Calculated properties

DFT-PBEsol run on ordered Hg0.5Zn0.5S0.25Te0.5Se0.25 (No. 6) finished: VRH shear modulus G = 18.39 GPa, Young's modulus E in the Hill approximation = 49.29 GPa, Poisson's ratio (Voigt–Reuss–Hill average) = 0.340, speed of sound (longitudinal, polycrystalline) = 3.337 km/s, transverse sound velocity vt of the polycrystalline aggregate = 1.641 km/s, Debye temperature from elastic wave velocities = 182.2 K